First-principles data

According to PBE, Dy2NdFe9Al6 in P6/mmm has a unit-cell parameter a of 8.928 angstrom and a unit cell dimension c of 4.077 angstrom.

At the PBEsol level, ordered Si0.5Ge0.5 in P63/mmc shows an atomic volume of 18 Å³/atom.